Simulation summary

## InAl4As4Sb (space group R3m, No. 160)
r²SCAN results
remark: doubtful
c-axis component of the lattice thermal conductivity tensor at 300 K: 13.54 W/m-K

## SrMgSe2 (space group R-3m, No. 166), +0.5% biaxial strain in the (0001) plane
PBEsol0 results
calculated minimum direct band gap: 3.666 eV

## Ta3W5 (space group Im-3m, No. 229)
PBEsol results
remark: without LO-TO splitting
top zone-centre optical mode: 212 cm⁻¹

## SrMg2SbBi (space group P3m1, No. 156)
r²SCAN results
remark: without LO-TO splitting
top zone-centre optical mode: 240 cm⁻¹